First-principles data

When the silver lead osmium chloride Ag2PbOsCl8 (P2/m) is calculated with r2SCAN+rVV10, the sizes of spin moments (with spin-orbit coupling, Os) is 0.93 μB.